DFT results

At the DFT (LDA) level, Hf0.5Zr0.5O2 (polar orthorhombic Pca2₁) doped with Ba on 6.25% of the cation sublattice and charge-balanced by vacancies on 3.12% of O sites ((111) epitaxial film, biaxial strain of -2%, alloy modelled by one Hf15Zr15Ba2O62 SQS, spatially uniform switching by oxygen transit through the metal planes, via Pbcm) (remark: not checked against measurements) shows a switching barrier of 108.2 meV per formula unit, an energy of the reversed state relative to the start, with the dopants left in place of -5.8 meV per formula unit and a spontaneous polarization (half the charge switched along c) of 57.4 μC/cm². According to HSE06 on r2SCAN+rVV10 geometries, polar orthorhombic (Pca21) ZrO2 ((011) film at -1% biaxial strain, uniform polarization reversal through the tetragonal structure) (remark: not checked against measurements) has a switching barrier of 39.2 meV per formula unit. At the r2SCAN+rVV10 level, wz-Al0.67Sc0.33N:Zn,Si with 8.33% Zn and 8.33% Si as percentages of all cation sites (0 GPa, one Al24Sc16Si4Zn4N48 quasirandom supercell, spatially uniform +P to −P switching through P6_3/mmc) (remark: not checked against measurements) shows a switching barrier of 116.0 meV per formula unit, an energy of the reversed state relative to the start, with the dopants left in place of 3.8 meV per formula unit and a spontaneous polarization (half the charge switched along c) of 112.7 μC/cm². At the DFT-r2SCAN level, Ca-doped wurtzite ZnO with Ca on 8.33% of cation sites ((0001) film, equibiaxial strain +2%, one SQS realization (Zn44Ca4O48), lowest unconstrained path found for polarization switching in 48 f.u.) (remark: not checked against measurements) shows a switching barrier of 43.9 meV per formula unit. At the HSE06 on r2SCAN+rVV10 geometries level, polar orthorhombic (Pca21) HfO2 with Y on 12.5% of the cation sites and Mo on 6.25% of the cation sites (stress-free, one quasi-random Hf26Y4Mo2O64 cell, lowest unconstrained path found for polarization reversal in 32 formula units) (remark: not checked against measurements; the saddle is unconfirmed; its saddle is one of uniform reversal) shows a switching barrier of 16.9 meV per formula unit. According to DFT-PBEsol, wz-AlN:In,Gd with 8.33% In and 8.33% Gd as percentages of all cation sites (0 GPa, one Al40In4Gd4N48 quasirandom supercell, spatially uniform +P to −P switching through P6_3/mmc) (remark: not checked against measurements) has a switching barrier of 238.4 meV per formula unit, an energy of the reversed state relative to the start, with the dopants left in place of 4.3 meV per formula unit and a spontaneous polarization (half the charge switched along c) of 124.9 μC/cm². At the r2SCAN+rVV10 level, HfO2 (polar orthorhombic Pca2₁) doped with La on 6.25% of the cation sublattice and charge-balanced by vacancies on 1.56% of O sites ((111) film, equibiaxial strain +2%, one SQS realization (Hf30La2O63), lowest unconstrained path found for polarization switching in 32 f.u.) (remark: not checked against measurements) shows a switching barrier of 35.7 meV per formula unit. According to DFT-PBEsol, polar orthorhombic (Pca21) ZrO2 with Sc on 3.12% of the cation sites and H on 1.56% of the anion sites (stress-free, one quasi-random Zr31ScO63H cell, uniform polarization reversal with oxygen crossing the cation planes, through Pbcm) (remark: not checked against measurements) has a switching barrier of 131.1 meV per formula unit, an energy of the reversed state relative to the start, with the dopants left in place of 0.0 meV per formula unit and a spontaneous polarization (half the charge switched along c) of 65.7 μC/cm². According to DFT-r2SCAN, wurtzite ZnO with Cd on 8.33% of the cation sites ((0001) film at 0% biaxial strain, one quasi-random Zn44Cd4O48 cell, lowest unconstrained path found for polarization reversal in 48 formula units) (remark: not checked against measurements) has a switching barrier of 59.2 meV per formula unit. At the r2SCAN+rVV10 level, wurtzite GaN with Mg on 25% of the cation sites and Sn on 25% of the cation sites (stress-free, one quasi-random Ga24Mg12Sn12N48 cell, uniform polarization reversal through the layered hexagonal structure) (remark: not checked against measurements) shows a switching barrier of 281.0 meV per formula unit, an energy of the reversed state relative to the start, with the dopants left in place of 5.6 meV per formula unit and a spontaneous polarization (half the charge switched along c) of 121.5 μC/cm². At the HSE06 on r2SCAN+rVV10 geometries level, La,Sc-codoped polar orthorhombic (Pca2_1) ZrO2 with La on 3.12% and Sc on 3.12% of the cation sites and compensating vacancies on 1.56% of the O sites (zero stress, one Zr30LaScO63 SQS supercell, best unconstrained minimum-energy path found for switching 32 f.u.) (remark: not checked against measurements) shows a switching barrier of 26.8 meV per formula unit. At the DFT-r2SCAN level, polar orthorhombic (Pca21) Hf0.5Zr0.5O2 with Y on 9.38% of the cation sites and V on 9.38% of the cation sites (stress-free cell, one SQS of composition Hf13Zr13Y3V3O64, uniform +P to -P reversal, polar ↔ spacer layers) (remark: not checked against measurements; the polar phase is strongly distorted) shows a switching barrier of 28.1 meV per formula unit, an energy of the reversed state relative to the start, with the dopants left in place of 13.8 meV per formula unit and a spontaneous polarization (half the charge switched along c) of 34.8 μC/cm². According to DFT-PBEsol, Gd-doped wurtzite GaN with Gd on 33.3% of cation sites (Ga32Gd16N48 SQS (one configuration), (0001) film strained biaxially by -1%, homogeneous +P to -P or reverse switching through the layered hexagonal structure) (remark: not checked against measurements) has a switching barrier of 365.8 meV per formula unit and an energy of the reversed state relative to the start, with the dopants left in place of 1.7 meV per formula unit. According to r2SCAN+rVV10, La/F co-substituted polar orthorhombic ZrO2, La at 6.25% of the cation sublattice and F at 3.12% of the anion sublattice (zero stress, one Zr30La2O62F2 SQS supercell, best unconstrained minimum-energy path found for switching 32 f.u.) (remark: not checked against measurements; its saddle is one of uniform reversal) has a switching barrier of 35.6 meV per formula unit. According to DFT-r2SCAN, wurtzite AlN with silicon substituted on 6.25% of cation sites and a compensating cation-vacancy concentration of 2.08% of cation sites (Al44Si3N48 SQS (one configuration), (0001) film strained biaxially by -1%, homogeneous +P to -P or reverse switching through the layered hexagonal structure) (remark: not checked against measurements) has a switching barrier of 484.1 meV per formula unit, an energy of the reversed state relative to the start, with the dopants left in place of -0.3 meV per formula unit and a spontaneous polarization (half the charge switched along c) of 141.1 μC/cm². According to DFT-PBEsol, polar orthorhombic (Pca21) Hf0.5Zr0.5O2 with Mg on 3.12% of the cation sites and W on 3.12% of the cation sites (stress-free, one quasi-random Hf15Zr15MgWO64 cell, uniform polarization reversal through the tetragonal structure) (remark: not checked against measurements; the tetragonal structure is no minimum here, so the path may pass by others) has a switching barrier of 51.7 meV per formula unit, an energy of the reversed state relative to the start, with the dopants left in place of 0.0 meV per formula unit and a spontaneous polarization (half the charge switched along c) of 53.7 μC/cm². At the r2SCAN+rVV10 level, Hf0.25Zr0.75O2 (polar orthorhombic Pca2₁) doped with Ba on 6.25% of the cation sublattice and charge-balanced by vacancies on 3.12% of O sites (zero stress, one Zr23Hf7Ba2O62 SQS supercell, coherent switching, oxygen moving across the cation planes, Pbcm pathway) (remark: not checked against measurements) shows a switching barrier of 119.0 meV per formula unit, an energy of the reversed state relative to the start, with the dopants left in place of 0.5 meV per formula unit and a spontaneous polarization (half the charge switched along c) of 59.5 μC/cm². According to DFT-PBEsol, polar orthorhombic (Pca21) HfO2 with Mg on 6.25% of the cation sites and Ta on 12.5% of the cation sites (zero stress, single Hf26Ta4Mg2O64 SQS, homogeneous polarization switching via the tetragonal phase) (remark: not checked against measurements; the tetragonal structure is distorted) has a switching barrier of 68.0 meV per formula unit, an energy of the reversed state relative to the start, with the dopants left in place of -7.2 meV per formula unit and a spontaneous polarization (half the charge switched along c) of 53.1 μC/cm². At the HSE06 on r2SCAN+rVV10 geometries level, polar orthorhombic (Pca21) ZrO2 with Zn on 3.12% of the cation sites and W on 3.12% of the cation sites (zero stress, one Zr30ZnWO64 SQS supercell, coherent switching, oxygen moving across the cation planes, Pbcm pathway) (remark: not checked against measurements) shows a switching barrier of 159.8 meV per formula unit. According to DFT-r2SCAN, In-doped wurtzite GaN with In on 16.7% of cation sites ((0001) film, equibiaxial strain -1%, one SQS realization (Ga40In8N48), lowest unconstrained path found for polarization switching in 48 f.u.) (remark: not checked against measurements) has a switching barrier of 116.7 meV per formula unit. At the DFT-PBEsol level, wz-AlN:Zn,Ti with 16.7% Zn and 16.7% Ti as percentages of all cation sites ((0001) film, equibiaxial strain 0%, one SQS realization (Al32Zn8Ti8N48), lowest unconstrained path found for polarization switching in 48 f.u.) (remark: not checked against measurements) shows a switching barrier of 87.0 meV per formula unit. According to DFT-r2SCAN, Al/H co-substituted polar orthorhombic Hf0.5Zr0.5O2, Al at 6.25% of the cation sublattice and H at 3.12% of the anion sublattice (zero stress, single Hf15Zr15Al2O62H2 SQS, homogeneous polarization switching via the tetragonal phase) (remark: not checked against measurements) has a switching barrier of 51.3 meV per formula unit, an energy of the reversed state relative to the start, with the dopants left in place of 34.6 meV per formula unit and a spontaneous polarization (half the charge switched along c) of 43.6 μC/cm². At the HSE06 on r2SCAN+rVV10 geometries level, polar orthorhombic (Pca21) Hf0.5Zr0.5O2 with C on 1.56% of the anion sites and compensating vacancies on 1.56% of the O sites (stress-free, one quasi-random Hf16Zr16CO62 cell, uniform polarization reversal with oxygen crossing the cation planes, through Pbcm) (remark: not checked against measurements) shows a switching barrier of 202.4 meV per formula unit. According to HSE06 on r2SCAN+rVV10 geometries, polar orthorhombic (Pca21) Hf0.5Zr0.5O2 with uncompensated vacancies on 1.56% of the O sites ((001) film at 0% biaxial strain, one quasi-random Hf16Zr16O63 cell, uniform polarization reversal through the tetragonal structure) (remark: not checked against measurements) has a switching barrier of 60.2 meV per formula unit. According to HSE06 on r2SCAN+rVV10 geometries, ZrO2 (polar orthorhombic Pca2₁) doped with Be on 3.12% of the cation sublattice and charge-balanced by vacancies on 1.56% of O sites ((001) film, equibiaxial strain -2%, one SQS realization (Zr31BeO63), lowest unconstrained path found for polarization switching in 32 f.u.) (remark: not checked against measurements) has a switching barrier of 16.1 meV per formula unit. According to r2SCAN+rVV10, HfO2 (polar orthorhombic Pca2₁) doped with In on 6.25% of the cation sublattice and charge-balanced by vacancies on 1.56% of O sites ((001)-oriented film at 0% epitaxial strain, biaxial, one Hf30In2O63 special quasirandom structure, uniform switching in which polar layers become spacers and vice versa) (remark: not checked against measurements) has a switching barrier of 69.3 meV per formula unit, an energy of the reversed state relative to the start, with the dopants left in place of 7.8 meV per formula unit and a spontaneous polarization (half the charge switched along c) of 50.3 μC/cm². According to DFT-PBEsol, polar orthorhombic (Pca21) HfO2 with Y on 6.25% of the cation sites and Nb on 6.25% of the cation sites (film orientation (001), biaxial strain 0%, one Hf28Y2Nb2O64 SQS, switching path: uniform, via tetragonal) (remark: not checked against measurements) has a switching barrier of 63.5 meV per formula unit, an energy of the reversed state relative to the start, with the dopants left in place of -3.1 meV per formula unit and a spontaneous polarization (half the charge switched along c) of 53.9 μC/cm². According to DFT-r2SCAN, polar orthorhombic (Pca21) HfO2 with Ce on 12.5% of the cation sites ((111) film at +2% biaxial strain, one quasi-random Hf28Ce4O64 cell, lowest unconstrained path found for polarization reversal in 32 formula units) (remark: not checked against measurements) has a switching barrier of 34.3 meV per formula unit. At the DFT (LDA) level, o-ZrO2 (Pca2_1) anion-codoped with N (1.56% of the anion sites) and H (1.56% of the anion sites) (zero stress, Zr32O62NH supercell, lowest-energy unconstrained polarization switching path found for 32 formula units) (remark: not checked against measurements; its saddle is one of uniform reversal) shows a switching barrier of 34.0 meV per formula unit. According to DFT-PBEsol, wz-AlN:Ga,Y with 16.7% Ga and 16.7% Y as percentages of all cation sites (0 GPa, one Al32Ga8Y8N48 quasirandom supercell, spatially uniform +P to −P switching through P6_3/mmc) (remark: not checked against measurements) has a switching barrier of 220.0 meV per formula unit and an energy of the reversed state relative to the start, with the dopants left in place of 1.1 meV per formula unit. According to DFT-r2SCAN, wz-GaN:Mg,Ti with 16.7% Mg and 16.7% Ti as percentages of all cation sites (Ga32Mg8Ti8N48 SQS (one configuration), (0001) film strained biaxially by +2%, homogeneous +P to -P or reverse switching through the layered hexagonal structure) (remark: not checked against measurements) has a switching barrier of 274.0 meV per formula unit, an energy of the reversed state relative to the start, with the dopants left in place of 1.2 meV per formula unit and a spontaneous polarization (half the charge switched along c) of 118.8 μC/cm². According to r2SCAN+rVV10, wz-AlN:Zn,Ti with 8.33% Zn and 8.33% Ti as percentages of all cation sites (Al40Zn4Ti4N48 SQS (one configuration), (0001) film strained biaxially by -3%, homogeneous +P to -P or reverse switching through the layered hexagonal structure) (remark: not checked against measurements) has a switching barrier of 598.3 meV per formula unit, an energy of the reversed state relative to the start, with the dopants left in place of 4.5 meV per formula unit and a spontaneous polarization (half the charge switched along c) of 146.0 μC/cm².